First-principles data

Ti4NSe5 (C2/m) | r2SCAN | L* value: 71 | color coordinate a*: 3 | b* (CIELAB color): 14 | C* value in CIELAB color space: 14
Sr2MgPd4Al3 (P-4m2) | r2SCAN | L* value: 88 | color coordinate a*: -4 | b* (CIELAB color): 10 | C* value in CIELAB color space: 11
NbRhPdAu (I-4m2) | r2SCAN | L* value: 79 | color coordinate a*: 4 | b* (CIELAB color): -2 | C* value in CIELAB color space: 4
Sc2MoGa5 (I4mm) | r2SCAN | L* value: 78 | color coordinate a*: -2 | b* (CIELAB color): 0.00 | C* value in CIELAB color space: 2